DFT results

With TASK, we obtain for an O vacancy with added 2 H near the interface of HfO2/SiO2 on Si0.75Ge0.25(001) strained to Si (within the amorphous SiO2 network, 0.1 Å beyond interface 1, where the upper (001) surface of Si0.75Ge0.25 joins it) (remark: one site in one model; one charge is only metastable; the passivant doesn't stay bonded at the defect; the same calculation in HSE06 missed its lab check) a +1/0 CTL relative to the Si0.75Ge0.25 VBM of -3.58 eV.